Calculated properties

the reaction Al(CH3)3* → Al(CH3)2* + CH3* on Al/Sc-terminated Al3Sc(111) precovered with 2.5 (MeCp) per nm², 2.03 nm² cell; RPBE//rev-vdW-DF2 (remark: this method puts whole depositions too far uphill; the surface itself rearranges; may include a further rebuilding of the surface); reaction energy for separately adsorbed reactants and products: 0.81 eV
the reaction Cu(CH3NC(CH3)NCH2)* → Cu* + CH3NC(CH3)NCH2* on Al/Cu-terminated η2-CuAl(001) (axes b < c < a); optB88-vdW//rev-vdW-DF2 (remark: this method puts whole depositions too far uphill); reaction energy for separately adsorbed reactants and products: -0.23 eV
chlorinated α-Al2O3(0001) with surface densities of 5.1 nm⁻² terminal Cl and 5.1 nm⁻² bridging OH, reaction O-H* + Hf(NEtMe)4 → O-Hf(NEtMe)3* + HNEtMe (first ligand exchange), 1.37 nm² cell; rev-vdW-DF2//r²SCAN+rVV10 (remark: not checked against measurements; other bonds change too); reaction energy ΔE, separated reactants → separated products: 0.16 eV; energy of the adsorbed products relative to the separated reactants, before desorption: -0.37 eV; energy needed to release the adsorbed product into the gas phase: 0.53 eV
hydrogenated amorphous silicon carbide (a-SiC:H, 42 at.% H, Si40C44H60 cell), reaction Si-H + H2S → Si-SH + H2 of one molecule with one Si-H bond, mean over 3 typical bonds; r²SCAN+rVV10 (remark: this method missed its lab check on reaction energies; the glass is a bond-switching model); reaction energy ΔE (from the isolated molecule and bare glass, byproduct released as gas, negative if favorable): 0.38 eV
reaction Hf(CH3O)(MeCp)(CH3)* → Hf(CH3O)(MeCp)* + CH3* on Hf/N-terminated HfN(100); r²SCAN+rVV10//rev-vdW-DF2 (remark: this method puts whole depositions too far uphill); reaction energy for separately adsorbed reactants and products: 0.13 eV
slab of Si(110) whose top-layer atoms are each capped with one H, etch step (*Si)(*SiH)SiI2 → the surface without it + SiI2(g) (SiI2 leaving; once the site has reacted with 1 HI), 1.25 nm² cell; HSE06-D3(BJ)//r²SCAN+rVV10 (remark: r2SCAN+rVV10 missed its lab check on desorption); ΔE_rxn (to separated products): 1.46 eV; energy required to desorb the volatile reaction product: 0.88 eV
amorphous TeO2, reaction Te-O + HF → Te-F + H-O of one molecule with one Te-O bond, mean over 3 typical bonds; PBE0-D3(BJ) on r²SCAN+rVV10 geometries (remark: the same calculation in r2SCAN+rVV10 missed its lab check on reaction energies; a learned potential made the glass; many such bonds gave no path; at some sites the attacked bond doesn't fully break); E(product) − E(empty glass) − E(free molecule): 0.05 eV
the reaction Al(CH3)2Cl* → Al(CH3)2* + Cl* on Al/Co-terminated CoAl(110) precovered with 6.6 CH3 per nm², 0.91 nm² cell; RPBE//rev-vdW-DF2 (remark: this method puts whole depositions too far uphill; the layer rearranges into a higher form than its reference, and a lower one may exist; an adsorbed state may be short-lived); reaction energy for separately adsorbed reactants and products: 0.08 eV
reaction Ni(dmap)2* + O* → Ni(CH3N(CH3)CH2C(CH3)O)(dmap)* + OH* on Ni(111), dmap: 1-dimethylamino-2-propoxide; r²SCAN+rVV10//rev-vdW-DF2 (remark: this method puts whole depositions too far uphill); reaction energy for separately adsorbed reactants and products: -0.30 eV
H loss from SiH2I2* to give SiHI2* and H* on the Si-terminated (112) facet of tetragonal-phase MoSi2 already carrying 5.6 I adatoms per nm², 1.24 nm² cell; RPBE//rev-vdW-DF2 (remark: not checked against measurements; the surface itself rearranges; the layer rearranges into a higher form than its reference, and a lower one may exist; the search may have missed a lower arrangement of the layer); reaction energy for separately adsorbed reactants and products: 1.29 eV
H abstraction from HCOOH* forming HCOO* and H* on Ir(211) functionalized with 1.6 acac per nm², 1.82 nm² cell, acac: acetylacetonate; optB88-vdW//rev-vdW-DF2 (remark: not checked against measurements; the layer rearranges into a lower form than its reference; the layer has a lower arrangement that the search missed; the search may have missed a lower arrangement of the layer); reaction energy for separately adsorbed reactants and products: -1.23 eV
Al(CH3O)I2* splitting into AlI2* and CH3O* on the (110) facet of D0₂₃-ZrAl3, Al-terminated; RPBE//rev-vdW-DF2 (remark: this method puts whole depositions too far uphill); reaction energy for separately adsorbed reactants and products: 0.16 eV
the reaction Al(CH3)2ClI* → Al(CH3)2Cl* + I* on Al/Cu-terminated θ-CuAl2(101); rev-vdW-DF2 (remark: this method puts whole depositions too far uphill); reaction energy for separately adsorbed reactants and products: -0.48 eV
the reaction Hf(N(CH3)2)4* → Hf(CH3NCH2)(N(CH3)2)3* + H* on Si-terminated HfSi(210) (axes b < c < a); rev-vdW-DF2 (remark: this method puts whole depositions too far uphill); reaction energy for separately adsorbed reactants and products: -0.20 eV
LiF(100), ligand transfer F* + SiHCl(CH3)2 → H* + SiFCl(CH3)2, which hands H to a top Li atom (originally bonded to 5 F), 1.18 nm² cell; rev-vdW-DF2//r²SCAN+rVV10 (remark: not checked against measurements; a surface atom is also pulled from its site); ΔE from separated reactants to adsorbed products, prior to desorption: 2.29 eV
ZnF2(110), ligand transfer F* + AlCl(CH3)2 → CH3* + AlFCl(CH3), which hands CH3 to a top Zn atom (originally bonded to 5 F; already with 1 CH3 in place of as many F), 1.65 nm² cell; HSE06-D3(BJ)//r²SCAN+rVV10 (remark: not checked against measurements; other bonds change too; the ligand ends on another atom); overall reaction energy, separated reactants to separated products: 0.23 eV; energy of the desorbed gaseous product relative to its adsorbed state: 1.41 eV
reaction Ta((CH3)3CN)(HN(CH3)2)(N(CH3)2)2(NH)* → Ta((CH3)3CN)(N(CH3)2)2(NH)* + HN(CH3)2* on N-terminated ε-TaN(10-11); optB88-vdW//rev-vdW-DF2 (remark: this method puts whole depositions too far uphill); reaction energy for separately adsorbed reactants and products: -1.73 eV
loss of one H atom from adsorbed CNH2 to the Co/Si-terminated CoSi2(110) surface, leaving CNH* and H*; RPBE//rev-vdW-DF2 (remark: not checked against measurements); reaction energy for separately adsorbed reactants and products: 0.16 eV
the reaction N2O* → NO* + N* on Rh(111) precovered with 1.9 (Cp) per nm², 1.57 nm² cell; r²SCAN+rVV10//rev-vdW-DF2 (remark: not checked against measurements; the slab's lower magnetic state isn't used); reaction energy for separately adsorbed reactants and products: -1.97 eV
the reaction AlCpI* → AlI* + (Cp)* on Al-terminated NiAl(100); optB88-vdW//rev-vdW-DF2 (remark: this method puts whole depositions too far uphill; an adsorbate's ring lies on the surface, and has nearly left its metal); reaction energy for separately adsorbed reactants and products: -0.73 eV
the reaction CH3CH2I* → CH2CH2I* + H* on Mo(110) precovered with 2.3 (Cp) per nm², 1.75 nm² cell; rev-vdW-DF2 (remark: not checked against measurements; an adsorbed state may be short-lived); reaction energy for separately adsorbed reactants and products: 0.09 eV
fluorinated monoclinic HfO2(-111), with 18.3 F per nm², ligand transfer F* + SiHCl(CH3)2 → H* + SiFCl(CH3)2, which hands H to a top Hf atom (originally bonded to 5 F and 3 O), 1.31 nm² cell; rev-vdW-DF2//r²SCAN+rVV10 (remark: not checked against measurements; the product has a lower form; the starting site has a lower form; the surface is metastable, as it has a lower form); overall reaction energy, separated reactants to separated products: 0.78 eV; energy of the desorbed gaseous product relative to its adsorbed state: 0.41 eV
bare β-Si3N4(0001), etch step PF3(g) → F (on 1 Si) + PF2 (on 1 N and 1 Si) (PF3 breaking its P-F bond), 1.50 nm² cell; RPBE//r²SCAN+rVV10 (remark: not checked against measurements; the surface is metastable, as it has a lower form); reaction energy from separated reactants to product: -3.40 eV
4H-SiC(000-1) slab whose top-layer C atoms are each capped with a single F, etch step (*Si)3CF + HF(g) → (*Si)2CHF + *SiF (HF breaking the C-Si back bond), 0.98 nm² cell; r²SCAN+rVV10 (remark: not checked against measurements; on the hexagonally stacked one of this polytype's two terraces; other bonds change too); reaction energy from separated reactants to product: 2.09 eV
organosilicate glass (SiCOH) with CH2 as a quarter of its bridges (modelled as Si32C16O48H32), reaction Si-C + CH3OH → Si-OCH3 + H-C of one molecule with one Si-C bond, mean over 3 typical bonds; PBE0-D3(BJ) on r²SCAN+rVV10 geometries (remark: the same calculation in r2SCAN+rVV10 missed its lab check on reaction energies; the glass is a bond-switching model); E(product) − E(empty glass) − E(free molecule): -0.22 eV
(2×1) Si0.5Ge0.5(100) with one chlorine atom chemisorbed on each atom of the surface dimers, etch step (*Ge)2(*GeCl)SiCl + Cl2(g) → (*Ge)(*GeCl)SiCl2 + *GeCl (Cl2 breaking the Si-Ge back bond), at the Si that starts bonded to Cl at 2.04, Ge at 2.38, Ge at 2.39 and Ge at 2.46 Å, whose 2.39 Å bond breaks, 1.22 nm² cell; HSE06-D3(BJ)//r²SCAN+rVV10 (remark: not checked against measurements; one random arrangement of the alloy); reaction energy from separated reactants to product: -1.50 eV
loss of one H atom from adsorbed CH3C(CH3)C(CH3)CH3 to the Al/Ru-terminated RuAl(110) surface, leaving CH3C(CH2)C(CH3)CH3* and H*; RPBE//rev-vdW-DF2 (remark: not checked against measurements); reaction energy for separately adsorbed reactants and products: -0.50 eV
MoP(PF3)2* decomposition to Mo(PF3)2* + P* over Mo/N-terminated β-Mo2N(001); r²SCAN+rVV10//rev-vdW-DF2 (remark: this method puts whole depositions too far uphill); reaction energy for separately adsorbed reactants and products: -0.36 eV
densified form of amorphous SiO2, reaction Si-O + H2 → Si-H + H-O of one molecule with one Si-O bond, at one 1.65 Å bond picked for a low transition state, with the attacked Si bonded to 4 O, and the leaving O to 2 Si at an angle of 123° to the bond; r²SCAN on r²SCAN+rVV10 geometries (remark: the same calculation in r2SCAN+rVV10 missed its lab check on reaction energies; the glass is a bond-switching model); E(product) − E(empty glass) − E(free molecule): 0.38 eV
amorphous GeO2, reaction Ge-O + HCl → Ge-Cl + H-O of one molecule with one Ge-O bond, at one 1.75 Å bond picked as typical, with the attacked Ge bonded to 4 O, and the leaving O to 2 Ge at an angle of 126° to the bond; r²SCAN on r²SCAN+rVV10 geometries (remark: the same calculation in r2SCAN+rVV10 missed its lab check on reaction energies; a learned potential made the glass); E(product) − E(empty glass) − E(free molecule): 0.63 eV
a-Si2N2O with coverages of 1.7 nm⁻² for NH2, 3.4 nm⁻² for OH and 3.4 nm⁻² for NH, etch step (*N)(*O)2Si(NH2) + HF(g) → (*N)(*O)SiF(NH2) + *OH (HF breaking the Si-O back bond, with a neighbouring group of the surface as the proton's relay), at the Si that starts bonded to O at 1.63, O at 1.64, N at 1.71 and N at 1.72 Å, whose 1.63 Å bond breaks, 1.18 nm² cell; rev-vdW-DF2//r²SCAN+rVV10 (remark: not checked against measurements; its edge-sharing tetrahedra may be unusually reactive; one patch of a glass that a learned potential made; one site of one small amorphous model; the surface is metastable, as it has a lower form); reaction energy from separated reactants to product: -0.24 eV
(0001)-oriented LaF3 surface, ligand transfer F* + SiI4 → I* + SiFI3, which hands I to a top La atom (originally bonded to 9 F), 1.33 nm² cell; ωB97M-V//r²SCAN+rVV10 (remark: not checked against measurements; other bonds change too); overall reaction energy, separated reactants to separated products: -0.80 eV; ΔE from separated reactants to adsorbed products, prior to desorption: -1.71 eV; energy of the desorbed gaseous product relative to its adsorbed state: 0.91 eV